Task: estimate the r2SCAN+rVV10 result for Cr$_{\mathrm{Pt}}$ in Cu3Au-type Cu$_{3}$Pt (1 in every 8 substituted) (remark: doubtful: the average over energy may be far from the value at the Fermi level itself, and can even change the other way).
Answer: mean density of states in a window of roughly ±0.4 eV centred on E$_{F}$ 0.423 states/eV per atom

Q: What does PBEsol give for PdPt$_{3}$Se$_{8}$ (R-3)?
A: The average volume per atom is 19.3 Å³ per atom.

Q: What does HSE06 give for Cl$_{2}$Rb (I4/mmm)?
A: The average volume per atom is 38.7 Å³ per atom.

Q: What does HSE06 give for Ir$_{\mathrm{Pt}}$ (next to 12 Pt) in Pt$_{7}$Sn (Fm-3m) (1 in every 28 substituted)?
A: The mean density of states in a window of roughly ±0.4 eV centred on E$_{F}$ is 0.736 states/eV per atom.

Q: What does PET-OMat-S (machine-learned potential) give for Au$_{2}$Rh$_{6}$Ti (Immm)?
A: The average volume per atom is 15.0 Å³ per atom.

Q: What does PBEsol give for the (11-20) surface of CHf$_{2}$In (R3m) (thickness t = 6.6 Å)?
A: The work function is 3.51 eV.

Task: estimate the WC result for the (10-10) surface of Al$_{3}$AuRh$_{2}$Zr$_{3}$ (P-62m) (thickness t = 12.5 Å) (remark: doubtful: it includes the strain energy of another functional's geometry).
Answer: surface energy σ 2.26 J/m2

Task: estimate the TM result for the (101) surface of PdTa$_{5}$ (P4/mmm) (thickness t = 12.4 Å) (remark: doubtful: it includes the strain energy of another functional's geometry).
Answer: surface energy σ 2.98 J/m2

Q: What does r2SCAN+SOC give for neutral V$_{\mathrm{Sc}}$ in Al$_{2}$LaSc (Fm-3m) (32-atom simulation cell)?
A: The mean density of states in a window of roughly ±0.4 eV centred on E$_{F}$ is 0.484 states/eV per atom.

Q: What does vdW-DF2 give for a neutral Pt vacancy in ScPtPd6 (P4/mmm) (32-atom cell)?
A: The mean density of states in a window of roughly ±0.4 eV centred on E$_{F}$ is 1.096 states/eV per atom.

Task: estimate the rev-vdW-DF2 result for Hf$_{6}$In$_{2}$N (P-3m1).
Answer: mean density of states in a window of roughly ±0.4 eV centred on E$_{F}$ 0.863 states/eV per atom

Task: estimate the SevenNet-l3i5 (machine-learned potential) result for neutral V$_{\mathrm{O}}$ in NOZr$_{6}$ (R-3) (32-atom host supercell, chemical potentials taken from the elemental phases).
Answer: ΔE$_{f}$ 5.34 eV